With DFT-HSE06, we obtain for cubic LiScNiSi (lithium scandium nickel silicide) (F$\bar{4}$3m, No. 216) ((001)-plane biaxial strain: +1.2%) a volume of 13.3 Å³/atom.
Calculations on BiPO4 (Cmcm) with HSE06+BSE yield a binding energy of the lowest direct exciton of 0.607 eV, an energy of the lowest bright exciton of 4.908 eV and a refractive index at 589 nm with excitons of 2.131.
With PET-OMat-S+D3(BJ) (machine-learned potential), we obtain for Hg4ZnSe2Te3 (R3m) an energy of formation of -0.15 eV/atom.
With WC, we obtain for tetragonal ZrAu$_5$P (zirconium gold phosphide) (P4/mmm, No. 123) a calculated band gap of 0.00 eV.